Ba2Au3Zn4Al in P-4m2 | r²SCAN | real part of the dielectric function at 633 nm: -12 | ε″(633 nm): 18
Sc6Ge2PSe3 in C2/m | r²SCAN | real part of the dielectric function at 633 nm: 4.5 | ε″(633 nm): 14
ordered Hf0.5Zr2.5Al in Pbam | r²SCAN | real part of the dielectric function at 633 nm: 1.5 | ε″(633 nm): 21
Sr2MgPd3Ge4 in P-4m2 | r²SCAN | real part of the dielectric function at 633 nm: -9.5 | ε″(633 nm): 10
Y2Cu3Zn in Fmmm | r²SCAN | real part of the dielectric function at 633 nm: -14 | ε″(633 nm): 8.2
Ca2HfTaN4 in P2/m | r²SCAN | real part of the dielectric function at 633 nm: 2.9 | ε″(633 nm): 0.84
HfNbPd in P4/nmm | r²SCAN | real part of the dielectric function at 633 nm: -0.26 | ε″(633 nm): 21
YCu2S3 in C2/m | r²SCAN | real part of the dielectric function at 633 nm: 5.7 | ε″(633 nm): 1.1
Sr3CoMn2O9 in C2/m | r2SCAN+U | real part of the dielectric function at 633 nm: 11 | ε″(633 nm): 7.5
La6CoRuSn2 in I4/mmm | r²SCAN | real part of the dielectric function at 633 nm: 3.2 | ε″(633 nm): 18
Ag2ZnGa in Fm-3m | r²SCAN | real part of the dielectric function at 633 nm: -19 | ε″(633 nm): 27
FeNi3 in P-6m2 | r²SCAN | real part of the dielectric function at 633 nm: -13 | ε″(633 nm): 24
Ti4IrIn in C2/m | r²SCAN | real part of the dielectric function at 633 nm: 1.0 | ε″(633 nm): 26
Co8Ir in I4/mmm | r²SCAN | real part of the dielectric function at 633 nm: -8.4 | ε″(633 nm): 24
NiRhAu2 in P4mm | r²SCAN | real part of the dielectric function at 633 nm: -15 | ε″(633 nm): 23
YMg2Pd3 in P4/mmm | r²SCAN | real part of the dielectric function at 633 nm: -7.3 | ε″(633 nm): 9.1
NdIr4B4 in P42/n | r²SCAN | real part of the dielectric function at 633 nm: 11 | ε″(633 nm): 19
La2Cu5Zn in Cmcm | r²SCAN | real part of the dielectric function at 633 nm: -9.8 | ε″(633 nm): 13
Ba2AlNpS6 in Fm-3m | r²SCAN | real part of the dielectric function at 633 nm: 5.9 | ε″(633 nm): 3.2
CaLaRh in P3m1 | r2SCAN+rVV10 | real part of the dielectric function at 633 nm: -1.1 | ε″(633 nm): 15
SrNiBi2 in P4/nmm | r2SCAN+rVV10 | real part of the dielectric function at 633 nm: -5.9 | ε″(633 nm): 7.5
ZrCo3B in Pm-3m | r²SCAN | real part of the dielectric function at 633 nm: 11 | ε″(633 nm): 20
Sc2MoRh5B2 in P4/mbm | r²SCAN | real part of the dielectric function at 633 nm: 11 | ε″(633 nm): 20
Ba2Sr3In4 in P-3m1 | r²SCAN | real part of the dielectric function at 633 nm: -6.1 | ε″(633 nm): 12